{"compound": "sapphire (Al2O3)", "system": "substitutional P on the O site (PO), +5 charge state, P relaxes to an interstitial-like position next to the vacated site", "method": "r2SCAN", "distance of the phosphorus atom from its nominal lattice position [angstrom]": 1.28}
{"compound": "amorphous 1:3:6 indium-gallium-zinc oxide", "system": "nearest metal to an H on metal at an O vacancy holding two H (charge +2)", "method": "LAK on r2SCAN geometries", "remark": "such values missed their lab check; a learned potential made the glass; some sites aren't minima in HSE06; some sites include a lasting rearrangement of the glass", "magnitude of the ⁷¹Ga quadrupole coupling constant C_Q, averaged over 4 sites where the metal is Ga [MHz]": 19.4, "lower end of the range of unsigned ⁷¹Ga quadrupole couplings C_Q at 4 such gallium sites [MHz]": 11.0, "largest magnitude of the ⁷¹Ga quadrupole coupling constant C_Q over 4 sites where the metal is Ga [MHz]": 26.6, "standard deviation (1σ) of the magnitude of the ⁷¹Ga quadrupolar coupling constant C_Q over 4 sites where that atom is Ga [MHz]": 6.4}
{"compound": "rock salt AlN with Er on 41.7% of the cation sites", "system": "stress-free, one quasi-random Al28Er20N48 cell", "method": "HSE06 on r2SCAN+rVV10 geometries", "remark": "not checked against measurements; 4f levels left out", "valence band offset relative to the wurtzite phase (anion-aligned) [eV]": 0.69, "conduction band edge position relative to the wurtzite conduction band edge, aligned at the anions [eV]": -0.59}
{"compound": "HCOOH adsorbed on hydroxylated wurtzite ZnO(10-10), with 3.0 terminal OH, 3.0 bridging OH and 3.0 H2O per nm²", "system": "coverage 0.75 per nm², reacted: split into CHO2 (on Zn) and H (on O), 1 O-H bond opened", "method": "rev-vdW-DF2//r2SCAN+rVV10", "remark": "not checked against measurements; other products may be lower", "adsorption energy with surface reaction, referenced to the gas-phase molecule (exothermic negative) [eV]": -0.89}
{"compound": "bixbyite In2O3", "space_group": "Ia-3, no. 206", "system": "substitutional Pd on the In site (PdIn), Wyckoff 8a site, 6-fold coordinated by O, mean neighbour distance 2.18 Å", "method": "DD-RSH-CAM", "nearest-neighbour Pd–O distance, charge state +1 [angstrom]": 2.01, "off-center displacement of Pd (charge state +1) [angstrom]": 0.00, "nearest-neighbour Pd–O distance, charge state 0 [angstrom]": 2.06, "off-center displacement of Pd (charge state 0) [angstrom]": 0.00}
{"compound": "gas-phase dissociative ionization e⁻ + InCl2(NEt2) → InCl2 + NEt2⁺ (rearranged) + 2 e⁻", "method": "B2GP-PLYP-D3(BJ)//ωB97X-D3(BJ)", "remark": "not checked against measurements", "minimum energy thermochemically required for the reaction at 0 K [eV]": 7.50}
{"compound": "gaseous SiH(vinyl)", "system": "name: hydrido(vinyl)silicon", "method": "r2SCAN-D4//ωB97X-D3(BJ)", "remark": "not checked against measurements", "vertical ionization energy [eV]": 8.41, "adiabatic ionization energy (AIE) [eV]": 7.97, "vertical electron affinity (VEA) [eV]": 1.17, "adiabatic electron affinity EA_ad [eV]": 1.29, "vertical detachment energy (VDE) of the anion [eV]": 1.30}
{"compound": "one Re atom on free-standing monolayer h-BN with a single B vacancy", "system": "where it lands, in a periodic sheet of 71 atoms", "method": "HSE06+rVV10 on r2SCAN+rVV10 geometries", "highest occupied level relative to vacuum on the atom side [eV]": -4.18, "ε_LUMO relative to E_vac on the atom's side [eV]": -2.23}